Compound; Symmetry; Case; Theory; Result
SrPb3Po4; Pm-3m, No. 221; -; DFT (r2SCAN); calculated minimum direct band gap 0.783 eV
ZnMnAsO; P4/nmm, No. 129; ↑↓↑↓ spin order; DFT (r2SCAN); net spin moment 0.0 Bohr magnetons per atom
Ga7P5Sb2; R3m; -0.75% biaxial strain in the (10-10) plane; SevenNet-l3i5 (machine-learned potential); average volume per atom 23 A^3/atom
VNbCN; C2/m, No. 12; P = 6 GPa; DFT (r2SCAN); mean density of states in a window of roughly ±0.2 eV centred on EF 0.353 states/eV per atom